## F⁻ attack on a Si(GeH3)(OH)2-GeH3 cluster representing SiGe with Si–Ge bond rupture in aqueous medium, 4 added explicit waters, c(etchant) = 1 mol/L, along the associative path
ωB97M-V/C-PCM//B3LYP-D4 results
remark: this method missed its lab check; ωB97M-V's barriers for Ge and SiGe are far above those from measured etch rates
activation free energy at 25 °C (largest rise from the reactants or any earlier minimum): 23.6 kJ/mol
log10(k_Eyring/s⁻¹) per bond at 25 °C with 1 mol/L etchant: 8.7

## Zn–O cleavage by H3PO4(aq) in Zn(OH)(H2O)2–OGa(OH)2(H2O) (In, Ga, Zn or Sn oxide model cluster, e.g. for IGZO or ITO), 1 M etchant, 3 more waters treated explicitly, bond from the metal to the incoming group forms first
LC-ωPBE-D3(BJ)/SMD//B3LYP-D4 results
remark: this method missed its lab check; the metal has fewer neighbors than in many solids, so may react far more easily than its film; the metal may hold too few waters; ωB97M-V's barriers on metals are below measured ones; forms with a further bridge, which can be much lower, were left out
activation free energy at 25 °C (largest rise from the reactants or any earlier minimum): 23.2 kJ/mol
log10(k_Eyring/s⁻¹) per bond at 25 °C with 1 mol/L etchant: 8.7